* Gd3GaO6 [Cmc2_1]: DFT (r2SCAN) calculated Eg (direct) 4.23 eV
* MnSiTe3 [R-3]: r2SCAN+rVV10 E_form -0.29 eV per atom
* KSbTe2 [R-3m]: DFT (r2SCAN) r2SCAN electronic dielectric constant 11.75
* MgCo4F10 [C2], pair: Co Mg: a learned potential ML-potential energy change for the most favourable interchange of two atoms (ML-relaxed cells, not DFT-relaxed) -0.06 eV, energy above the parent crystal of the most favorable other chemical ordering, from a machine-learning interatomic potential in cells optimized by it and not by DFT (smallest cells, or any if clearly below the parent) -4 meV/atom